r2SCAN predicts that Li2LaAg2 (I4/mmm, no. 139) has a volume of 21.6 Å³/atom.